Calculated properties

Q: What does r2SCAN+SOC give for In₂S₅ [Cc, #9]?
A: The undoped conductivity σ divided by scattering time τ at 900 K is 0.0011 ×10¹⁸ per Ω m s.

Task: estimate the r2SCAN+SOC result for copper indium sulfide [R3m, #160] (remark: The undoped crystal's own electrons and holes change the coefficient by 10 μV/K or more up to 10²⁰ per cm³ at 300 K, up to 10²⁰ at 600 K and up to 10²¹ at 900 K, and the second set's often at heavier doping and lower temperature too. Those values, of which some even have their sign reversed, hang on the overlap, and on giving electrons and holes the same relaxation time. r2SCAN can close a real gap. HSE06 gives these bands a gap of 0.02 eV).
Answer: undoped conductivity σ divided by scattering time τ at room temperature 6.1 ×10¹⁸ per Ω m s, undoped conductivity σ divided by scattering time τ at 600 K 11 ×10¹⁸ per Ω m s and undoped conductivity σ divided by scattering time τ at 900 K 17 ×10¹⁸ per Ω m s

Task: estimate the r2SCAN+SOC result for Ag₂Se₃Si [Cmc2₁, #36] (remark: The undoped crystal's own electrons and holes change the coefficient by 10 μV/K or more up to 10¹⁸ per cm³ at 900 K, and the second set's often at heavier doping and lower temperature too. Those values hang on the gap, and on giving electrons and holes the same relaxation time. r2SCAN usually makes a gap too narrow. HSE06 gives these bands a gap of 1.47 eV).
Answer: undoped conductivity σ divided by scattering time τ at 600 K 0.00050 ×10¹⁸ per Ω m s and undoped conductivity σ divided by scattering time τ at 900 K 0.018 ×10¹⁸ per Ω m s

Task: estimate the HSE06+SOC result for arsenopyrite-type RuSbTe.
Answer: relaxation-time-normalized electrical conductivity of the undoped crystal along its most conductive axis at 600 K 0.00040 ×10¹⁸ per Ω m s, relaxation-time-normalized electrical conductivity of the undoped crystal along its most conductive axis at 900 K 0.022 ×10¹⁸ per Ω m s, relaxation-time-normalized conductivity at 600 K (undoped, second-highest principal value) 0.00038 ×10¹⁸ per Ω m s, relaxation-time-normalized conductivity at 900 K (undoped, second-highest principal value) 0.021 ×10¹⁸ per Ω m s, undoped σ/τ along the least conducting axis at 600 K 0.00034 ×10¹⁸ per Ω m s and undoped σ/τ along the least conducting axis at 900 K 0.019 ×10¹⁸ per Ω m s